Simulation summary

In5AlAs6 (P-1), neutral In vacancy (site 3 of 3), 36-atom cell, from the pure elements
functional: PBEsol
formation energy E_f: 1.5 eV

Cu₄Zn₂SnGeSeS₃Te₄ (Cm)
functional: PET-OMat-S (machine-learned potential)
V/N: 24 Å3/atom

(100)-oriented La₇Bi₃N₂ surface (Cmmm), 7.7 Å thick film
functional: BEEF-vdW
density of electronic states g(E) within roughly 0.2 eV on either side of the Fermi level: 1.062 states/eV per atom

(010)-oriented RbSbS₂ surface (P1̄), 9.2 Å thick film
functional: r2SCAN+SOC
remark: doubtful: it includes the strain energy of another functional's geometry
specific surface energy: 0.3 J m-2

(100)-oriented MgYSc surface (P4/nmm), 8.4 Å thick film
functional: v2-sregTM
E_vac − EF: 3.3 eV

VNbO₄ (P6̄m2)
functional: rVV10
a: 2.897 Å
c lattice constant: 9.639 Å

(101)-oriented Rh₂PdSi₂ surface (P4/mbm), 10.3 Å thick film
functional: N12
remark: doubtful: it includes the strain energy of another functional's geometry
specific surface energy: 2.1 J m-2

hcp Al
functional: r2SCAN+SOC
density of electronic states g(E) within roughly 0.4 eV on either side of the Fermi level: 0.404 states/eV per atom

Ba₂Ag, film, in (100) orientation,, about 12 Å thick, with zinc in place of the outermost silver
functional: PBEsol
E_vac − EF: 2.8 eV

LaPt₄CuGa₂ (C2/m)
functional: PBEsol
calculated band gap: 0.0 eV

Mg₂ScZn (P4mm), Cd_Zn, 1 out of 8
functional: BEEF-vdW
density of electronic states g(E) within roughly 0.4 eV on either side of the Fermi level: 0.720 states/eV per atom

ScIn4GaN6 (P3), neutral Ga-on-In antisite (site 1 of 2), 36-atom cell, from the pure elements
functional: GAM
remark: doubtful: it includes the strain energy of another functional's geometry
formation energy E_f: -1.5 eV

Ag₇Al₃ (Pmm2)
functional: vdW-DF3-opt2
remark: doubtful
density of electronic states g(E) within roughly 0.2 eV on either side of the Fermi level: 0.279 states/eV per atom

LuF₃ (Pm3̄m), S_F, 1 out of 24
functional: DD-RSH-CAM
calculated gap between the highest occupied and lowest unoccupied levels: 6.351 eV
total spin magnetic moment of the cell: 1 Bohr magnetons
maximum local spin moment: 0.545 Bohr magnetons

(100)-oriented Si₄CGe₃ surface (I4̄2m), 7.9 Å thick film
functional: HSE06
calculated band gap: 0.3 eV

RhCo3Pt2 (P-3m1)
functional: PBEsol
density of electronic states g(E) within roughly 0.2 eV on either side of the Fermi level: 1.132 states/eV per atom
spin polarization P close to the Fermi level: -54.21 %
maximum local spin moment: 1.967 Bohr magnetons

(100)-oriented NdNi₂Ge₂ surface (I4/mmm), 8.1 Å thick film
functional: PBEsol
specific surface energy: 1.4 J m-2

BaCaMn₂O₅ (P4/mmm)
functional: HSEsol
remark: not the ground state
maximum local spin moment: 3.452 Bohr magnetons

Sc3Zr (P-6m2), (11-20) surface, 4.9 Å film
functional: HISS
calculated band gap: 0.0 eV

Co₂Pd₂Ni₅ (C2/m)
functional: HSE06
remark: doubtful: it relaxed to a cell whose proportions differ from the given one's by over 8%
calculated band gap: 0.0 eV

RuIr2Co (I4/mmm)
functional: MACE-MPA-0 (machine-learned potential)
V/N: 14 Å3/atom

Fe₄Ni₅ (Immm)
functional: PBEsol
remark: without LO-TO splitting
highest optical phonon frequency at Γ: 320 cm⁻¹

Ru5Si3 (Pbam), Sb substituting for Si (8-fold site), 1 in 12
functional: PBEsol
density of electronic states g(E) within roughly 0.4 eV on either side of the Fermi level: 0.765 states/eV per atom

Rb₂CoF₄ (I4/mmm)
functional: r2SCAN
calculated band gap: 0.0 eV

Y₂Pt₄InGa₃ (P4̄m2), neutral In_Pt (site 2 of 3), calculated in a cell of 30 atoms
functional: r2SCAN+SOC
density of electronic states g(E) within roughly 0.4 eV on either side of the Fermi level: 0.493 states/eV per atom

BiBO₃ (P2₁/c)
functional: PBEsol+D3(BJ)
remark: doubtful: it includes the strain energy of another functional's geometry
ΔEf: -1.9 eV per atom

(110)-oriented Y₄PtIn₃ surface (P4/mmm), 7.5 Å thick film
functional: r2SCAN
specific surface energy: 1.0 J m-2

(100)-oriented ordered In₀.₆Ga₀.₄Sb surface (I4̄m2), 9.0 Å thick film
functional: PBEsol
specific surface energy: 0.5 J m-2

(112̄0)-oriented Au₂AgZn surface (R3̄m), 4.3 Å thick film
functional: PBEsol
remark: doubtful
density of electronic states g(E) within roughly 0.2 eV on either side of the Fermi level: 0.491 states/eV per atom

YAlN₂ (Pna2₁)
functional: r2SCAN
calculated direct band gap: 2.862 eV

CoMn₂TiO₆ (R3), Mg_Mn (site 1 of 2), 1 out of 8
functional: r2SCAN
a: 5.016 Å
c lattice constant: 13.80 Å
average distance from the dopant site to its 6 nearest neighbors: 2.083 Å
change in average atomic volume: -0.738 %

Ba2Au4ZnGa3 (C222), Si substituting for Ga (4-fold site), 1 in 9
functional: PET-MAD-S 1.6 (machine-learned potential)
ΔE_sub: 0.3 eV